Task: estimate the r2SCAN+D3(BJ) result for In substituting for Cd in CdCl2 (space group P-4m2) (1 in 8).
Answer: substitution energy 1.10 eV

Q: What does PET-MAD-S 1.6 (machine-learned potential) give for F substituting for N (site 2 of 4) in TiMo7N8 (space group P3m1) (1 of 16 replaced)?
A: The substitution energy is -0.47 eV.

Q: What does PBE+D3(BJ) give for S substituting for Br in CdI2-type MgBr2 (doped at 1 in 18, biaxially strained by -0.5% in the (0001) plane)?
A: The substitution energy is 2.50 eV.

Task: estimate the PET-OMat-S (machine-learned potential) result for Sn substituting for In (site 2 of 2) in CuIn2Al3O8 (space group P1) (1 of 4 replaced).
Answer: substitution energy 1.13 eV

Q: What does PET-OMAD-S (machine-learned potential) give for Ge substituting for As (next to 3 Ca and 6 Cd) in Ca2Cd2AlAs (space group P-6) (1 of 6 replaced)?
A: The substitution energy is 0.42 eV.

Task: estimate the GGA-PBE result for Sr substituting for Ca in BaCaTi2O6 (space group Pmm2) (1 in 4).
Answer: substitution energy -0.12 eV

Task: estimate the SevenNet-l3i5 (machine-learned potential) result for Pb substituting for In in InAlN2 (space group I-42d) (1 of 8 replaced).
Answer: substitution energy 2.00 eV

Task: estimate the SevenNet-0 (machine-learned potential) result for Al substituting for Si in Mg2SiO4 (space group Fd-3m) (1 of 4 replaced).
Answer: substitution energy 1.52 eV

Q: What does SevenNet-0 (machine-learned potential) give for Sn substituting for As in Sr2CuAsO6 (space group Fm-3m) (1 of 4 replaced)?
A: The substitution energy is 0.65 eV.

Task: estimate the vdW-DF-cx result for Bi substituting for Zr in Ba2ZrSnO6 (space group P4/mmm) (1 in 4) (remark: doubtful: it includes the strain energy of another functional's geometry).
Answer: substitution energy 8.99 eV

Q: What does DFT-LDA give for Sn substituting for Ga in In2GaAlAs4 (space group Pmm2) (1 of 4 replaced) (remark: doubtful)?
A: The substitution energy is 1.13 eV.

Task: estimate the GGA-PBE result for H substituting for O in CuO (space group P42/mmc) (1 of 16 replaced).
Answer: substitution energy 1.86 eV